## LiSrGaN2 (P21/c)
r²SCAN results
ΔHf: -0.74 eV/atom

## hexagonal Pd6Mg2B (P6_3mc, hexagonal)
r²SCAN results
average volume per atom: 14.6 Å³ per atom

## Gd7HfV7SiO32 (Fmm2), (210) surface
r²SCAN results
E_surf: 0.89 J/m²

## Ag2MgGeS4 (I-4)
r²SCAN results
bulk modulus: 60 GPa

## Hg2SO4 (P2/c)
r²SCAN results
calculated band gap: 2.46 eV

## orthorhombic AlTi5Sb3 (Cmcm, orthorhombic)
r²SCAN results
average volume per atom: 18.5 Å³ per atom

## trigonal Zr30In5CBi18 (P-31m, trigonal)
GGA-PBEsol results
average volume per atom: 22.2 Å³ per atom

## orthorhombic NaC (Immm, orthorhombic)
r2SCAN+rVV10 results
mean surface energy of the equilibrium morphology: 0.36 J/m²
relative area of the most exposed facet family in the Wulff construction: 66 %
flatness of the equilibrium crystal shape: 4.67
degree of elongation of the equilibrium particle shape: 1.01
sphericity of the equilibrium crystal shape: 0.64
E_form (5 nm NP): 0.124 eV/atom